{"formula": "S3 Se1 V1 W1", "sg": "P3m1, no. 156", "case": "+1% biaxial strain parallel to (0001)", "xc": "PBEsol+SOC", "magnetic moment [μB per atom]": 0.12}
{"formula": "HfZrSnS6", "sg": "R3", "xc": "PET-OMAD-S+D3(BJ) (machine-learned potential)", "lowest optical phonon at the zone centre (negative if imaginary) [cm⁻¹]": 58.11}
{"formula": "C2 Hf4 S1 Zn1", "sg": "P-6m2, no. 187", "xc": "PBEsol", "bulk modulus [GPa]": 151}
{"formula": "O7 P4 Pd2 S5", "sg": "P1, no. 1", "xc": "HSE06", "volume [Å³ per atom]": 17.1}
{"formula": "Ag2 Ge1 Hg1 Te4", "sg": "I-4, no. 82", "xc": "r2SCAN", "lowest optical phonon at the zone centre (negative if imaginary) [cm⁻¹]": 20.19}
{"formula": "O4 Pb2 Sn1", "sg": "P1, no. 1", "xc": "HSE06", "theoretical band gap [eV]": 2.88}
{"formula": "In1 Na1 Se2", "sg": "P-3m1, no. 164", "case": "-2% biaxial strain parallel to (0001)", "xc": "LDA", "energy relative to the unstrained cell [meV/atom]": 7.466, "mean in-plane stress, positive in tension [GPa]": -2.536}
{"formula": "Al1 In1 Ti2", "sg": "I-4m2, no. 119", "xc": "rev-vdW-DF2", "theoretical band gap [eV]": 0.00}